Simulation summary

Task: estimate the HISS result for the (H(i) + Fe(Ga)) complex in beta-Ga2O3 (Ga site, CN = 6 (O), d_avg = 2.00 Å, M = 4 μB (q = +2), 5 μB (q = +1)) (remark: the pair isn't bound at some charges; the host also self-traps holes; such values missed their lab check).
Answer: vertical photoionization energy (hole release from charge +2) 1.79 eV

Task: estimate the DD-PBE0 on HSE06 geometries result for Ge on Al's site next to Sc on Al's site in wurtzite AlN (space group P63mc) (charge 0, spin 1/2, about C1 symmetry, nucleus: Ge with 4 N at 1.89 to 1.97 Å, part of the defect and with the most spin) (remark: this charge is never the stable one; the isotropic part lacks core polarization).
Answer: isotropic ⁷³Ge hyperfine coupling a -151 MHz and axial ⁷³Ge hyperfine coupling b (A∥ = a + 2b) -9.87 MHz

Q: What does B2GP-PLYP-D3(BJ)//ωB97X-D3(BJ) give for the gas-phase dissociative ionization e⁻ + PH2(hmds) → PH(hmds)⁺ + H + 2 e⁻ (hmds: bis(trimethylsilyl)amido) (remark: not checked against measurements)?
A: The thermochemical threshold energy at 0 K is 9.47 eV.

Q: What does HSE06 give for an O vacancy with added H near the interface of amorphous HfO2 on amorphous SiO2 (0.8 Å into the amorphous SiO2 from interface 1) (remark: one site in one model; a metastable level; this method missed its lab check)?
A: The transition level above valence band of amorphous HfO2 (+1/0) is 4.57 eV.

Q: What does rev-vdW-DF2 give for the transition state for diffusion of N into the Ni/Si-terminated NiSi(010) surface (axes b < a < c, 1.7 N atoms/nm², between its most stable site up to 2.15 Å deep and that 2.15 to 4.3 Å deep) (remark: the saddle leads to a state with a displaced host atom)?
A: The largest displacement of a host atom is 1.87 Å and the strain energy of the host lattice is 2.17 eV.

Task: estimate the HSE06 result for Au on Si's site next to N on Si's site in diamond cubic Si (space group Fd-3m) (net spin 2 μB at charge 0 and 1 μB at charge -1) (remark: the spin is unsure).
Answer: mass-weighted displacement ΔQ between the charge states (0/-1) 2.45 amu^½ Å and largest displacement of an atom between the charge states (0/-1) 0.13 Å

Task: estimate the r²SCAN+rVV10 result for the reaction H2O → OH* + H* (dissociative adsorption) on bare Co(0001) surface (in-plane supercell area 0.84 nm²) (remark: not checked against measurements).
Answer: adsorption energy before reaction (negative if bound) -0.54 eV and reaction energy (from the separated reactants to the product) -1.45 eV

Task: estimate the r2SCAN result for an O atom (bonded to 2 In and 1 Ga; 3.20 Å from the defect) at an O vacancy holding one H (charge +1; as H on metal; the missing O was bonded to 1 In and 2 Ga; nearest metals Ga at 1.9 Å, Ga at 1.9 Å, In at 2.4 Å, In at 3.4 Å and Ga at 3.5 Å) in non-crystalline In-Ga oxide of metal composition In:Ga = 1:1 (remark: such values missed their lab check; a learned potential made the glass).
Answer: quadrupole coupling C_Q of ¹⁷O 5.98 MHz and field-gradient asymmetry η 0.39

Task: estimate the PBEsol ΔSCF on r²SCAN geometries result for an O atom (bonded to 2 Hf at 1.95 to 1.99 Å and 1 W at 2.15 Å; 2.0 Å from the defect's centre; 2.2 Å into the monoclinic HfO2(010) from the electrode's outer plane) at an O vacancy (3.9 Å into the monoclinic HfO2(010) from the electrode's outer plane) in a stack of W(110)/m-HfO2(010)/W(110) (+5.6 O/nm²) (remark: atoms' shifts narrowly missed their lab check; one small model of the interface; includes a wider rearrangement of the stack; the oxide's binding energies are probably too high).
Answer: core-level O 1s binding energy (from the Fermi level, calibrated to one measured line) 530.95 eV

Task: estimate the r²SCAN+rVV10 result for the reaction O-H* + O-As(NMe2)2* → (O)2As(NMe2)* + HNMe2 (later ligand exchange; following O-H* + As(NMe2)3 → O-As(NMe2)2* + HNMe2; the grafted As is bonded to one O of the surface) on amorphous SiO2 with 4.1 OH per nm² (1.45 nm² cell) (remark: one patch of a glass that a learned potential made; the saddle covers only part of the step).
Answer: H-N distance at the transition state (a bond that the reaction forms) 1.02 Å, As-O distance at the transition state (a bond that the reaction forms) 2.09 Å, O-H distance at the transition state (a bond that the reaction breaks) 2.25 Å and As-N distance at the transition state (a bond that the reaction breaks) 2.27 Å

Task: estimate the PBEsol on r²SCAN geometries result for vacancy-assisted Os migration in MoP (space group P-6m2) (substituting for P, as a complex with a vacant P site) (remark: the same calculation in r2SCAN missed its lab check; an upper bound).
Answer: activation energy of diffusion at a fixed vacancy concentration 1.23 eV

Q: What does r²SCAN+rVV10 on rev-vdW-DF2 geometries give for an ordered monolayer of the phosphonic acid C11H23O3P (R-PO(OH)2 → RPO3H* + H*, R = undec-10-enyl, H* on a surface anion) on bare w-ZnO(10-10) (2.98 molecules/nm², 1 per cell) (remark: not checked against measurements)?
A: The reaction energy per molecule (from the uncoated surface and the gas, negative if favourable) is -4.24 eV.

Task: estimate the rev-vdW-DF2//r²SCAN+rVV10 result for the reaction O-H* + O-Zr(NMe2)3* → (O)2Zr(NMe2)2* + HNMe2 (later ligand exchange; following O-H* + Zr(NMe2)4 → O-Zr(NMe2)3* + HNMe2; the grafted Zr is bonded to one O and two OH of the surface) on hydroxylated hexagonal La2O3(0001) surface with 10.0 OH/nm² (in-plane supercell area 1.20 nm²) (remark: r2SCAN+rVV10 missed its lab check on barriers).
Answer: activation barrier 0.21 eV, reverse barrier (from the adsorbed products) 0.74 eV and overall barrier (largest rise from any state to a later one, desorption included) 0.59 eV

Task: estimate the HSE06 result for the (H(i) + Al(Zr)) complex in ordered Hf0.5Zr0.5O2 (space group Pc) (polar orthorhombic phase, Hf and Zr in alternate (001) planes, charge -1, spin 1/2, about C1 symmetry, nucleus: Zr with 7 O at 2.06 to 2.28 Å, 3.47 Å from the atom with the most spin) (remark: hardly checked against measurements for such a metal; this charge is never the stable one; much of the isotropic part may be the PAW potential's error; the isotropic part is numerically unsure by about 3 MHz; the orbital term is left out, and may be large; the isotropic part lacks core polarization).
Answer: principal ⁹¹Zr hyperfine value (smallest in size) 6.23 MHz, principal ⁹¹Zr hyperfine value (middle in size) 10.7 MHz and principal ⁹¹Zr hyperfine value (largest in size) 12.5 MHz

Task: estimate the rev-vdW-DF2 on r²SCAN+rVV10 geometries result for 1T-SnS2 monolayer, free-standing, with adjacent upper-face and lower-face S vacancies at minimum separation and one Fe atom (remark: not checked against measurements; assumes that the spin changes freely; a lower state that displaces an atom of the sheet isn't counted).
Answer: barrier to pass through the sheet from its deepest site 1.78 eV

Task: estimate the rev-vdW-DF2//r²SCAN+rVV10 result for GaMe3 adsorbed on β-Si3N4(0001) with 6.0 Cl and 6.0 NH per nm² (coverage 0.67 per nm², intact) (remark: not checked against measurements; at best metastable, as a reacted form is lower in r2SCAN+rVV10).
Answer: adsorption energy (negative if bound) -0.33 eV